Computed values

According to r2SCAN, AuOCl (space group R-3) has a formation energy of -0.29 eV/atom.

According to r2SCAN+rVV10, Ag4TiSe4 (space group I-42m) has a formation energy of -0.46 eV/atom.

At the r2SCAN level, α-BaZn2As2 (space group Pnma) shows a formation energy of -0.84 eV/atom.

According to r2SCAN, Ca2LaSbO6 (space group Pc) has a formation energy of -2.92 eV/atom.